Calculated properties

RbAgCaH<sub>4</sub> [#107] was studied in GGA-PBEsol, where its electron effective mass equals 1.15 m₀.

Within r²SCAN, Cd2Zn3Se4Te [Imm2] is found to have an electron effective mass of 0.11 m₀.